Te adatom defect in free-standing monolayer WSe₂ (2H phase) by rev-vdW-DF2 → thermodynamically stable charge state with the Fermi level at mid-gap 0.00 e
Ga on In's site beside a vacancy of Se in free-standing monolayer InSe by r2SCAN+rVV10 → thermodynamically stable charge state with the Fermi level at mid-gap 0.00 e
NO on P's site in free-standing monolayer phosphorene by rev-vdW-DF2 → thermodynamically stable charge state with the Fermi level at mid-gap 0.00 e
tantalum occupying one tungsten site in a single layer of 2H-WS₂ in vacuum with both in-plane lattice constants expanded by 2% by r2SCAN+rVV10 → thermodynamically stable charge state with the Fermi level at mid-gap -1 e